KNa2SbSeS3 (space group Cm)
functional: DFT-r2SCAN
⟨d⟩ from the K site to its 18 NNs: 3.853 angstrom